Relaxed structures from a DFT study of O on P's site at the P core of the 30° Shockley partial in GaP (F-43m)

They can include metastable forms and reference structures, such as a clean host or a free molecule. Learned potentials proposed many of the starting structures, and made any amorphous part.

The defect in the dipole's cell (Ga288OP287, net moment 1 μB), relaxed in r2SCAN:
576
Lattice="20.6184 -18.908 0.9328 19.5518 18.908 -0.8187 0 0 15.4207" pbc="T T T"
P 12.015 9.048 -0.342
Ga 27.618 9.819 -0.278
P 16.523 5.889 -0.174
Ga 25.438 6.663 -0.198
P 18.731 9.021 -0.157
P 25.408 9.019 -0.204
Ga 14.261 9.825 -0.223
Ga 20.958 9.796 -0.153
P 14.291 12.191 -0.198
P 21.064 2.738 -0.067
Ga 16.584 3.532 -0.109
Ga 23.283 3.523 -0.092
P 23.219 5.881 -0.146
Ga 18.756 6.664 -0.143
P 20.958 12.152 -0.12
Ga 23.181 12.922 -0.149
Ga 16.535 12.97 -0.126
P 23.206 15.272 -0.077
Ga 21.171 0.381 0.045
P 16.606 15.331 -0.043
Ga 18.851 16.129 -0.019
P 12.402 -0.445 0.147
Ga 14.575 0.391 0.054
Ga 25.828 -2.745 0.23
Ga 12.47 -2.812 0.278
P 28.172 -6.662 0.388
P 30.433 -3.444 0.388
Ga 10.303 -6.058 0.45
Ga 30.413 -5.829 0.481
P 10.323 -3.738 0.462
P 8.062 -6.749 0.565
Ga 5.838 -2.816 0.591
Ga 32.704 -2.699 0.826
O 5.996 0.173 0.916
Ga 4.06 0.439 0.951
P 39.68 -0.411 1.061
Ga 37.471 0.397 1.118
P 32.886 -0.354 1.229
P 4.092 2.807 1.165
Ga 6.332 3.619 1.23
P 6.39 5.961 1.325
Ga 33.172 3.601 1.44
P 33.204 5.951 1.475
Ga 8.647 6.687 1.504
P 9.114 -0.603 1.609
P 10.966 2.703 1.631
P 30.96 2.883 1.607
Ga 28.759 6.723 1.608
P 28.741 9.069 1.629
Ga 10.9 9.871 1.56
Ga 13.2 3.529 1.737
P 13.154 5.892 1.661
P 26.559 5.896 1.721
Ga 15.395 6.676 1.74
P 15.384 9.038 1.718
Ga 24.299 9.799 1.734
P 17.713 2.743 1.841
P 24.404 2.743 1.839
Ga 19.94 3.525 1.85
Ga 26.615 3.534 1.775
P 19.879 5.882 1.792
Ga 22.105 6.663 1.782
P 22.076 9.021 1.771
Ga 17.621 9.818 1.769
P 17.641 12.181 1.803
P 24.29 12.156 1.763
Ga 19.873 12.965 1.819
P 28.894 -0.39 1.881
Ga 24.532 0.386 1.936
P 19.936 15.33 1.899
Ga 22.17 16.119 1.873
P 15.623 -0.402 2.027
P 22.317 -0.404 1.973
Ga 11.229 0.377 2.003
Ga 17.84 0.389 1.987
P 18.029 -16.142 2.121
Ga 20.252 -15.347 2.091
P 20.228 -3.543 2.107
Ga 15.764 -2.76 2.132
Ga 22.453 -2.76 2.11
P 20.304 -12.984 2.166
Ga 15.867 -12.183 2.221
Ga 22.532 -12.192 2.178
P 15.867 -9.827 2.244
P 22.552 -9.83 2.204
Ga 18.088 -9.044 2.203
Ga 24.786 -9.043 2.247
P 18.064 -6.685 2.187
P 24.778 -6.682 2.221
Ga 20.287 -5.901 2.172
P 13.558 -3.561 2.22
P 26.976 -3.531 2.199
Ga 29.21 -2.707 2.239
Ga 30.952 0.625 2.239
Ga 13.604 -5.922 2.261
Ga 27.016 -5.891 2.29
Ga 9.15 -2.893 2.312
P 29.286 -9.845 2.394
Ga 11.415 -9.077 2.369
P 11.397 -6.726 2.396
P 31.54 -6.658 2.443
Ga 6.942 -5.951 2.494
P 6.934 -3.59 2.515
Ga 7.103 0.458 2.501
Ga 33.793 -5.906 2.652
P 33.851 -3.545 2.735
Ga 36.118 -2.776 2.825
P 2.858 -0.415 2.811
Ga 0.625 0.397 2.883
P 36.362 -0.417 3.025
Ga 34.164 0.363 3.125
P 7.483 2.743 3.131
P 34.26 2.754 3.324
Ga 32.098 6.719 3.423
Ga 9.767 3.459 3.483
Ga 29.89 3.692 3.546
P 9.772 5.848 3.463
P 29.86 6.015 3.537
P 12.017 9.049 3.514
Ga 12.012 6.671 3.564
Ga 14.26 9.831 3.634
Ga 27.628 9.835 3.57
P 14.339 2.741 3.704
P 27.73 2.755 3.696
Ga 16.579 3.527 3.749
P 16.523 5.887 3.682
P 23.227 5.885 3.708
Ga 18.757 6.668 3.713
Ga 25.446 6.674 3.654
P 18.739 9.029 3.698
P 25.415 9.032 3.651
Ga 20.968 9.812 3.703
P 14.284 12.198 3.66
P 20.979 12.175 3.736
Ga 16.527 12.973 3.733
Ga 23.203 12.961 3.707
Ga 27.805 0.373 3.825
P 21.069 2.741 3.786
Ga 23.286 3.526 3.761
P 16.59 15.335 3.821
P 23.257 15.327 3.78
Ga 18.831 16.132 3.837
P 18.989 -0.402 3.907
P 25.606 -0.404 3.903
Ga 14.449 0.389 3.927
Ga 21.2 0.385 3.89
P 21.357 -16.141 4.01
Ga 23.584 -15.331 4.031
Ga 19.106 -2.759 4.025
P 12.199 -0.418 4.032
Ga 16.916 -15.35 4.064
P 16.967 -12.984 4.132
P 23.648 -12.971 4.11
Ga 19.189 -12.196 4.101
P 19.2 -9.833 4.128
Ga 21.427 -9.045 4.128
P 21.409 -6.685 4.109
Ga 16.948 -5.906 4.115
Ga 23.641 -5.904 4.134
P 16.891 -3.548 4.055
P 23.586 -3.546 4.061
Ga 12.421 -2.772 4.133
Ga 25.818 -2.753 4.093
Ga 25.883 -12.175 4.18
P 25.916 -9.813 4.193
Ga 14.757 -9.052 4.183
P 14.733 -6.696 4.173
P 28.175 -6.657 4.244
P 30.448 -3.44 4.239
P 12.545 -9.845 4.264
Ga 28.163 -9.034 4.296
Ga 10.251 -5.904 4.311
Ga 30.418 -5.827 4.334
P 10.203 -3.512 4.321
P 8.051 -6.716 4.413
Ga 5.926 -2.781 4.505
P 6.174 -0.408 4.565
Ga 32.742 -2.731 4.668
Ga 31.02 0.62 4.721
Ga 3.941 0.395 4.765
P 39.639 -0.406 4.905
Ga 37.424 0.396 4.988
P 4.091 2.762 5.01
P 33.075 -0.411 5.072
Ga 6.341 3.548 5.063
P 6.392 5.913 5.169
Ga 33.194 3.606 5.274
P 33.212 5.955 5.33
P 30.996 2.866 5.422
Ga 8.642 6.673 5.353
Ga 10.896 9.868 5.415
P 10.935 2.677 5.506
P 13.147 5.878 5.52
Ga 28.754 6.734 5.486
P 28.739 9.08 5.488
Ga 13.185 3.509 5.599
Ga 26.607 3.539 5.611
P 19.882 5.885 5.646
P 26.555 5.9 5.577
Ga 15.39 6.669 5.595
Ga 22.108 6.665 5.635
P 15.382 9.033 5.571
P 22.077 9.023 5.626
Ga 17.621 9.814 5.623
Ga 24.298 9.802 5.589
P 24.288 12.159 5.623
P 29.071 -0.34 5.726
P 17.721 2.746 5.693
P 24.397 2.744 5.695
Ga 19.946 3.527 5.703
P 17.641 12.176 5.655
Ga 19.872 12.965 5.671
P 19.928 15.327 5.746
Ga 22.153 16.13 5.723
P 15.655 -0.405 5.825
P 22.294 -0.406 5.843
Ga 17.862 0.39 5.81
Ga 24.501 0.385 5.817
Ga 20.238 -15.346 5.946
P 18.013 -16.143 5.977
P 20.299 -12.983 6.02
Ga 22.526 -12.185 6.035
P 18.062 -6.684 6.047
Ga 20.285 -5.902 6.031
P 13.562 -3.565 6.039
P 20.224 -3.543 5.968
Ga 15.768 -2.763 5.97
Ga 22.448 -2.761 5.969
Ga 11.163 0.366 6.045
Ga 15.872 -12.18 6.075
P 15.869 -9.824 6.103
P 22.551 -9.824 6.06
Ga 18.089 -9.043 6.061
Ga 24.787 -9.035 6.109
P 24.785 -6.673 6.078
Ga 13.609 -5.925 6.1
Ga 27.026 -5.879 6.145
P 26.998 -3.514 6.051
Ga 29.239 -2.675 6.087
P 29.282 -9.856 6.247
Ga 11.416 -9.08 6.191
P 11.401 -6.731 6.186
P 31.535 -6.66 6.3
Ga 6.946 -5.965 6.366
P 6.939 -3.613 6.434
Ga 9.149 -2.887 6.374
Ga 33.787 -5.905 6.517
P 33.837 -3.542 6.613
Ga 36.101 -2.764 6.691
P 2.774 -0.406 6.66
Ga 0.574 0.402 6.726
Ga 7.083 0.417 6.66
P 36.3 -0.401 6.915
Ga 34.083 0.42 7.043
P 7.458 2.744 7.009
P 9.147 -0.595 7.062
P 34.247 2.785 7.19
Ga 9.752 3.47 7.349
P 9.764 5.853 7.319
Ga 32.092 6.723 7.276
Ga 29.899 3.585 7.379
P 29.877 5.944 7.379
Ga 12.007 6.671 7.418
P 12.015 9.049 7.368
Ga 27.618 9.829 7.428
P 27.713 2.77 7.54
P 16.53 5.896 7.537
Ga 25.44 6.666 7.512
P 25.41 9.024 7.506
Ga 14.261 9.826 7.488
P 14.289 12.191 7.513
Ga 27.883 0.418 7.619
P 14.365 2.743 7.557
P 21.064 2.74 7.644
Ga 16.591 3.539 7.601
Ga 23.284 3.526 7.618
P 23.221 5.884 7.564
Ga 18.763 6.672 7.567
P 18.739 9.031 7.554
Ga 20.967 9.811 7.558
P 20.969 12.171 7.592
Ga 16.532 12.97 7.584
Ga 23.19 12.954 7.563
P 23.213 15.315 7.636
P 25.665 -0.393 7.73
P 16.598 15.331 7.668
Ga 18.839 16.131 7.692
P 18.953 -0.4 7.773
Ga 14.617 0.397 7.763
Ga 21.171 0.382 7.755
P 21.347 -16.139 7.86
Ga 16.914 -15.346 7.926
Ga 23.582 -15.338 7.872
P 16.875 -3.543 7.913
P 23.594 -3.539 7.914
Ga 19.093 -2.757 7.882
Ga 25.827 -2.745 7.94
P 12.462 -0.441 7.85
P 16.967 -12.982 7.99
P 23.646 -12.978 7.957
Ga 19.188 -12.195 7.957
Ga 25.889 -12.201 8.025
P 19.203 -9.832 7.984
P 25.917 -9.832 8.045
Ga 14.747 -9.049 8.039
Ga 21.429 -9.044 7.985
P 14.718 -6.69 8.031
P 21.414 -6.683 7.964
Ga 16.937 -5.903 7.972
Ga 23.645 -5.898 7.989
Ga 12.484 -2.808 7.986
P 12.526 -9.827 8.119
Ga 28.16 -9.042 8.149
P 28.171 -6.664 8.1
P 30.434 -3.444 8.099
Ga 10.31 -6.06 8.158
Ga 30.413 -5.83 8.192
P 10.338 -3.745 8.164
P 8.063 -6.734 8.271
Ga 5.861 -2.787 8.387
Ga 32.706 -2.699 8.537
P 5.917 -0.408 8.54
Ga 3.768 0.423 8.646
P 39.656 -0.409 8.773
Ga 37.454 0.395 8.83
P 32.897 -0.354 8.941
P 4.06 2.774 8.871
Ga 6.327 3.54 8.934
P 6.386 5.905 9.034
Ga 33.174 3.6 9.151
P 33.204 5.95 9.186
Ga 8.638 6.668 9.213
P 9.204 -0.6 9.332
P 10.977 2.699 9.338
P 30.962 2.882 9.317
Ga 28.761 6.718 9.313
P 28.745 9.063 9.328
Ga 10.895 9.864 9.27
Ga 13.205 3.532 9.444
P 13.158 5.894 9.37
P 26.56 5.894 9.43
Ga 15.397 6.678 9.449
P 15.385 9.039 9.428
Ga 24.3 9.804 9.443
P 24.404 2.743 9.549
Ga 26.616 3.533 9.484
P 19.88 5.885 9.503
Ga 22.106 6.665 9.493
P 22.078 9.024 9.482
Ga 17.621 9.819 9.479
P 17.638 12.18 9.514
P 24.294 12.162 9.472
Ga 19.869 12.965 9.53
P 28.898 -0.39 9.591
Ga 24.531 0.385 9.647
P 17.715 2.745 9.552
Ga 19.942 3.527 9.561
P 19.923 15.327 9.611
Ga 22.148 16.124 9.594
P 15.636 -0.4 9.746
P 22.315 -0.403 9.684
Ga 11.294 0.374 9.704
Ga 17.849 0.39 9.703
P 18.019 -16.143 9.831
Ga 20.24 -15.344 9.801
P 20.226 -3.542 9.818
Ga 15.768 -2.758 9.843
Ga 22.452 -2.759 9.82
P 20.3 -12.982 9.876
Ga 15.867 -12.184 9.932
Ga 22.529 -12.193 9.889
P 22.55 -9.831 9.915
Ga 18.087 -9.045 9.914
P 18.062 -6.685 9.898
P 24.778 -6.685 9.932
Ga 20.286 -5.901 9.883
P 13.563 -3.561 9.932
P 26.976 -3.532 9.909
Ga 29.211 -2.708 9.95
Ga 30.958 0.623 9.949
P 15.867 -9.827 9.955
Ga 24.786 -9.048 9.96
Ga 13.607 -5.922 9.971
Ga 27.016 -5.893 10.001
Ga 9.184 -2.89 10.017
P 29.28 -9.859 10.104
Ga 11.418 -9.079 10.078
P 11.401 -6.728 10.105
P 31.537 -6.663 10.154
Ga 6.953 -5.96 10.215
P 6.967 -3.603 10.264
Ga 33.791 -5.909 10.364
P 33.849 -3.546 10.447
Ga 7.207 0.384 10.394
Ga 36.117 -2.776 10.539
P 2.744 -0.414 10.577
Ga 0.55 0.401 10.631
P 36.371 -0.418 10.752
Ga 34.172 0.361 10.845
P 7.493 2.71 10.855
P 34.26 2.753 11.037
Ga 32.098 6.719 11.133
Ga 9.77 3.449 11.191
P 9.771 5.839 11.171
P 29.86 6.015 11.245
P 12.015 9.046 11.224
Ga 29.891 3.691 11.255
Ga 12.009 6.667 11.272
Ga 14.258 9.829 11.344
Ga 27.635 9.811 11.272
P 14.337 2.741 11.416
P 27.73 2.755 11.405
P 16.522 5.886 11.393
P 23.226 5.883 11.417
Ga 18.756 6.667 11.423
Ga 25.445 6.671 11.362
P 18.738 9.028 11.408
P 25.416 9.027 11.358
Ga 20.967 9.81 11.413
P 14.283 12.197 11.371
P 20.979 12.173 11.445
Ga 16.527 12.972 11.444
Ga 23.204 12.957 11.417
Ga 27.807 0.372 11.534
P 21.068 2.741 11.497
Ga 16.577 3.526 11.461
Ga 23.285 3.524 11.471
P 16.589 15.334 11.535
P 23.256 15.322 11.487
P 18.989 -0.403 11.625
P 25.607 -0.404 11.613
Ga 14.454 0.39 11.646
Ga 21.2 0.384 11.603
Ga 18.831 16.132 11.555
P 21.34 -16.139 11.722
Ga 23.575 -15.337 11.737
Ga 19.106 -2.759 11.737
Ga 16.915 -15.351 11.778
P 16.967 -12.985 11.845
P 23.644 -12.977 11.82
Ga 19.188 -12.197 11.814
P 19.199 -9.833 11.84
Ga 21.426 -9.046 11.839
P 21.408 -6.686 11.819
Ga 16.948 -5.907 11.827
Ga 23.64 -5.903 11.843
P 16.891 -3.548 11.768
P 23.585 -3.545 11.77
Ga 12.427 -2.771 11.847
Ga 25.817 -2.753 11.803
P 12.205 -0.417 11.756
Ga 25.886 -12.198 11.885
P 25.917 -9.83 11.9
Ga 14.757 -9.052 11.894
P 14.732 -6.696 11.885
P 30.448 -3.442 11.95
P 12.544 -9.845 11.976
Ga 28.161 -9.04 12.005
P 28.174 -6.662 11.954
Ga 10.256 -5.908 12.021
Ga 30.417 -5.83 12.044
P 10.211 -3.513 12.037
P 8.066 -6.748 12.111
Ga 5.929 -2.796 12.248
Ga 32.741 -2.732 12.38
P 6.171 -0.429 12.448
Ga 31.022 0.621 12.433
Ga 3.945 0.39 12.465
P 39.646 -0.409 12.675
Ga 37.43 0.394 12.729
P 4.09 2.758 12.713
P 33.075 -0.412 12.787
Ga 6.345 3.527 12.781
P 6.396 5.898 12.88
Ga 33.193 3.607 12.987
P 33.211 5.955 13.042
P 30.996 2.868 13.134
Ga 8.642 6.668 13.061
Ga 10.896 9.866 13.125
P 10.92 2.676 13.221
P 13.142 5.874 13.23
Ga 28.755 6.73 13.197
P 28.739 9.074 13.2
Ga 13.178 3.504 13.311
Ga 26.607 3.538 13.321
P 26.555 5.899 13.286
Ga 15.387 6.665 13.304
Ga 22.104 6.658 13.344
P 15.381 9.031 13.281
P 22.072 9.014 13.336
Ga 17.62 9.813 13.333
Ga 24.294 9.788 13.296
P 24.285 12.139 13.329
P 29.071 -0.34 13.436
P 17.717 2.743 13.404
P 24.397 2.743 13.405
Ga 19.943 3.523 13.413
P 19.879 5.88 13.356
P 17.643 12.176 13.364
Ga 19.875 12.965 13.381
Ga 22.175 16.124 13.441
P 15.644 -0.407 13.548
Ga 17.855 0.388 13.527
Ga 24.502 0.385 13.527
P 19.941 15.331 13.456
P 22.296 -0.406 13.554
P 18.014 -16.142 13.693
Ga 20.239 -15.347 13.663
P 20.299 -12.984 13.735
Ga 22.527 -12.186 13.746
Ga 20.285 -5.902 13.742
P 20.224 -3.544 13.679
Ga 15.766 -2.764 13.684
Ga 22.448 -2.761 13.679
Ga 15.872 -12.18 13.787
P 15.869 -9.824 13.815
P 22.551 -9.825 13.77
Ga 18.089 -9.044 13.772
Ga 24.787 -9.037 13.812
P 18.062 -6.685 13.758
P 24.785 -6.674 13.785
Ga 13.608 -5.925 13.813
P 13.561 -3.566 13.756
P 26.997 -3.514 13.761
Ga 29.239 -2.675 13.797
Ga 11.113 0.365 13.753
Ga 11.415 -9.08 13.903
P 11.399 -6.729 13.901
Ga 27.026 -5.879 13.853
P 29.282 -9.86 13.956
P 31.535 -6.662 14.011
Ga 6.954 -6.025 14.063
P 6.95 -3.693 14.126
Ga 9.13 -2.907 14.084
Ga 33.787 -5.906 14.228
P 33.837 -3.543 14.325
Ga 36.101 -2.765 14.405
P 2.911 -0.414 14.433
Ga 0.667 0.393 14.478
P 36.294 -0.402 14.639
Ga 6.96 0.408 14.623
P 9.056 -0.613 14.795
Ga 34.079 0.421 14.759
P 7.438 2.749 14.754
P 34.248 2.786 14.902
P 9.76 5.853 15.031
Ga 32.09 6.724 14.987
Ga 9.739 3.468 15.068
Ga 29.898 3.587 15.091
P 29.875 5.946 15.093
Ga 12.005 6.669 15.129
Ga 27.882 0.418 15.328
P 14.354 2.738 15.268
P 27.712 2.771 15.251
P 25.666 -0.393 15.44
P 18.953 -0.402 15.484
P 21.366 -16.142 15.572
Ga 16.916 -15.346 15.639
Ga 23.595 -15.336 15.582
P 16.875 -3.544 15.625
P 23.595 -3.54 15.623
Ga 19.093 -2.758 15.593
P 16.967 -12.982 15.701
P 23.652 -12.975 15.667
Ga 19.189 -12.195 15.67
Ga 25.89 -12.188 15.727
P 19.204 -9.832 15.695
P 25.917 -9.823 15.749
Ga 21.43 -9.044 15.695
P 14.718 -6.691 15.743
P 21.414 -6.684 15.674
Ga 16.937 -5.904 15.684
Ga 23.646 -5.899 15.697
P 12.525 -9.826 15.831
Ga 14.746 -9.05 15.75
Ga 28.162 -9.039 15.857
